Cu (space group Fm-3m), substitutional Ta-F pair (both on Cu sites), pair at r = 4.44 Å, sites 4.37 Å apart in the undistorted lattice, 1 matrix atom neighbouring both, periodic cell of 108 sites
functional: r2SCAN
shortest F-Cu distance: 2.20 Å
displacement of F off the lattice site: 0.43 Å